CCSD(T)//ωB97X-D3(BJ) predicts that the gas-phase ion-pair dissociation e⁻ + WCl3(OH) → WCl2(OH)⁺ + Cl⁻ + e⁻ (remark: not checked against measurements; a ground state's spin is unsure) has a thermodynamic energy threshold E_thr at 0 K of 7.85 eV.
ωB97M-V//ωB97X-D3(BJ) predicts that the gas-phase dissociative ionization e⁻ + ZrCl3(SMe) → ZrCl2(SMe) + Cl⁺ + 2 e⁻ (remark: not checked against measurements) has a thermodynamic energy threshold E_thr at 0 K of 17.95 eV.